1. tetragonal WRuN (P4/nmm, no. 129), -1.2% uniaxial strain along [100]: r2SCAN electronic density of states near the Fermi level (within about 0.2 eV) 0.680 states/eV per atom, energy relative to the unstrained structure 2.681 meV/atom, uniaxial stress σ (positive in tension) -6.334 GPa
2. cubic NiCu (Pm-3m, no. 221): PBE (remark: doubtful) electronic density of states near the Fermi level (within about 0.2 eV) 1.239 states/eV per atom, spin polarisation near the Fermi level -49.77 %
3. beta-brass (ZnCu): r2SCAN electronic density of states near the Fermi level (within about 0.2 eV) 0.234 states/eV per atom, Fermi-surface average of vF 13.40 10⁵ m/s
4. rhombohedral Bi2RuFeO6 (R3, no. 146): LDA electronic density of states near the Fermi level (within about 0.2 eV) 0.751 states/eV per atom, spin polarisation near the Fermi level 8.31 %, largest atomic spin magnetic moment 3.427 Bohr magnetons
5. trigonal TaNbVN3 (P3m1, no. 156), +3% uniaxial strain along [0001]: r2SCAN (remark: doubtful) electronic density of states near the Fermi level (within about 0.2 eV) 0.061 states/eV per atom
6. W2As3 (C2/m), +1.6% uniaxial strain along [100]: r2SCAN+rVV10 electronic density of states near the Fermi level (within about 0.2 eV) 0.354 states/eV per atom
7. orthorhombic CoCuAl2 (Pmc2_1, no. 26): PBEsol electronic density of states near the Fermi level (within about 0.2 eV) 0.428 states/eV per atom
8. rhombohedral BiRuO3 (R3m, no. 160): PBE electronic density of states near the Fermi level (within about 0.2 eV) 0.561 states/eV per atom, spin polarisation near the Fermi level -3.45 %, largest atomic spin magnetic moment 0.405 Bohr magnetons
9. trigonal VAsBr (P3m1, no. 156), -1% uniaxial strain along [1-100]: optB88-vdW electronic density of states near the Fermi level (within about 0.2 eV) 0.711 states/eV per atom, Fermi-surface average of vF 2.224 10⁵ m/s, spin polarisation near the Fermi level 20.94 %, largest atomic spin magnetic moment 0.676 Bohr magnetons
10. orthorhombic AuCuSn8 (C222, no. 21): vdW-DF-cx (remark: doubtful) electronic density of states near the Fermi level (within about 0.2 eV) 0.468 states/eV per atom
11. trigonal Mn2PCl (P3m1, no. 156), no spin: PBEsol electronic density of states near the Fermi level (within about 0.2 eV) 0.953 states/eV per atom, Fermi-surface average of vF 1.889 10⁵ m/s, energy referenced to the solution from a ferromagnetic initial guess 103.5 meV per Mn atom
12. rhombohedral Hf2Ti2C3N (R3m, no. 160), at 6 GPa: TPSS electronic density of states near the Fermi level (within about 0.2 eV) 0.179 states/eV per atom
13. PtCu3 (Pm-3m), on the lattice of PtNi3: revPBE electronic density of states near the Fermi level (within about 0.2 eV) 0.437 states/eV per atom
14. Ti2SSe3 (P3m1): rSCAN electronic density of states near the Fermi level (within about 0.2 eV) 0.219 states/eV per atom
15. simple cubic Bi (Pm-3m, no. 221): revPBE electronic density of states near the Fermi level (within about 0.2 eV) 0.590 states/eV per atom
16. ordered SnSe1.5Te0.5, 2D sheet, on the lattice of Pt2Se3Te: LDA electronic density of states near the Fermi level (within about 0.2 eV) 0.241 states/eV per atom
17. tetragonal Nb2MnB2 (P4/mbm, no. 127), no spin: PBEsol electronic density of states near the Fermi level (within about 0.2 eV) 0.640 states/eV per atom, energy referenced to the solution from a ferromagnetic initial guess 11.57 meV per Mn atom
18. L12 VPt3: PBEsol electronic density of states near the Fermi level (within about 0.2 eV) 1.070 states/eV per atom, Fermi-surface average of vF 2.685 10⁵ m/s, spin polarisation near the Fermi level 72.82 %, largest atomic spin magnetic moment 1.363 Bohr magnetons [measured: VPt3 (phase not stated): ordered moment 1 μB (for V, 1.7 K, atomically ordered)]
19. MgSn2CdS4 (Cmmm), at 4 GPa: PBE electronic density of states near the Fermi level (within about 0.2 eV) 0.152 states/eV per atom
20. TaTeSe, 2D sheet: r2SCAN+rVV10 electronic density of states near the Fermi level (within about 0.2 eV) 0.840 states/eV per atom
21. TiFeTe4 (P2/m): PBEsol (remark: not the ground state) electronic density of states near the Fermi level (within about 0.2 eV) 0.751 states/eV per atom, spin polarisation near the Fermi level -41.22 %, largest atomic spin magnetic moment 1.089 Bohr magnetons
22. trigonal HfTiPtSe6 (P3m1, no. 156): PBE electronic density of states near the Fermi level (within about 0.2 eV) 0.226 states/eV per atom
23. orthorhombic Ti2NbAl5 (Pmm2, no. 25), -2% biaxial strain in the (100) plane: WC electronic density of states near the Fermi level (within about 0.2 eV) 0.479 states/eV per atom
24. orthorhombic AuCuHg2Si2 (F222, no. 22), at 15 GPa: PBE electronic density of states near the Fermi level (within about 0.2 eV) 0.330 states/eV per atom